{"formula": "clean (001) face of TiSi2 in the C54 structure", "case": "surface Ti atom (bonded to 7 Si, and to 5 C of the adsorbate; 0.4 Å above the adsorbate-free surface's top heavy atom) beside reacted TiCp(NMe2)3 (split into C6H18N3Ti (on Si and Ti) and C5H5 (on Ti)), adsorption density 0.64 nm⁻²", "xc": "r2SCAN ΔSCF on r2SCAN+rVV10 geometries", "remark": "its lab check passed, but had no case like this; the thin slab distorts; the surface is metastable, as it has a lower form; other products may be lower", "core-level Ti 2p3/2 binding-energy shift (relative to the substrate's own line) [eV]": 0.88, "initial-state part of the Ti 2p3/2 shift (relative to the substrate's own line) [eV]": 1.23, "final-state (screening) part of the Ti 2p3/2 shift (relative to the substrate's own line) [eV]": -0.35}
{"formula": "clean TiN(100) surface", "case": "surface Ti atom (bonded to 5 N, and to Si of the adsorbate; 0.1 Å below the adsorbate-free surface's top heavy atom) beside intact adsorbed SiI4, adsorption density 0.86 nm⁻²", "xc": "PBEsol ΔSCF on r2SCAN+rVV10 geometries", "remark": "its lab check passed, but had no case like this; partly dissociated, with a bond stretched by over 18%; at best metastable, as a reacted form is lower", "core-level Ti 2p3/2 binding-energy shift (relative to the substrate's own line) [eV]": -0.14}
{"formula": "clean anatase TiO2(101)", "case": "surface Ti atom (bonded to 5 O, and to S of the adsorbate; 0.8 Å below the adsorbate-free surface's top heavy atom) beside intact adsorbed thiophene, adsorption density 0.86 nm⁻²", "xc": "HSE06 ΔSCF on r2SCAN+rVV10 geometries", "remark": "its lab check passed, but had no case like this; less sure, as electrons probably drifted into a level that the hole pulls down; less sure for a transition metal in a compound", "core-level Ti 2p3/2 binding-energy shift (relative to the substrate's own line) [eV]": -0.18}
{"formula": "bare Cu(111)", "case": "Ti atom (bonded to 4 O, and to Cu of the surface) of intact adsorbed Ti(OMe)4, coverage 1.14 per nm²", "xc": "PBEsol ΔSCF on r2SCAN+rVV10 geometries", "remark": "not checked against measurements; less sure for a transition metal in a compound", "core-level Ti 2p3/2 binding-energy shift (relative to Ti bonded to 4 O in gaseous Ti(OMe)4, after adding the adsorbate-free surface's work function) [eV]": -1.34}
{"formula": "bare (-111) surface of monoclinic HfO2", "case": "Ti atom (in I3Ti; bonded to 3 I, and to 2 O of the surface) of reacted TiI4 (split into I3Ti (on Hf and O) and I (on Hf)), adsorption density 0.76 nm⁻²", "xc": "PBEsol ΔSCF on r2SCAN+rVV10 geometries", "remark": "not checked against measurements; other products may be lower; less sure, as electrons probably drifted into a level that the hole pulls down; less sure for a transition metal in a compound", "core-level Ti 2p3/2 binding-energy shift (relative to Ti bonded to 4 I in gaseous titanium tetraiodide) [eV]": -0.86}
{"formula": "hydroxylated wurtzite ZnO(10-10) slab with surface densities of 3.0 terminal OH, 3.0 bridging OH and 3.0 H2O per nm²", "case": "Ti atom (in Cl3Ti; bonded to 3 Cl, and to 2 O of the surface) of the adsorbed product of the step O-H* + TiCl4 → O-TiCl3* + HCl, adsorption density 0.75 nm⁻²", "xc": "r2SCAN ΔSCF on r2SCAN+rVV10 geometries", "remark": "not checked against measurements; the product may have lower forms; less sure, as electrons probably drifted into a level that the hole pulls down; less sure for a transition metal in a compound", "core-level Ti 2p3/2 binding-energy shift (relative to Ti bonded to 4 Cl in gaseous TiCl4) [eV]": -3.16, "final-state (screening) part of the Ti 2p3/2 shift (relative to Ti bonded to 4 Cl in gaseous TiCl4) [eV]": -1.13}